Calculated properties

* Cu$_3$Rh/Co/Rh(111) under −2% strain: RPBE with the computational hydrogen electrode hydrogen overvoltage 0.14 V